Computed values

1. YCuSn [P6₃mc]: r²SCAN shear modulus μ 58 GPa, Young's modulus E 141 GPa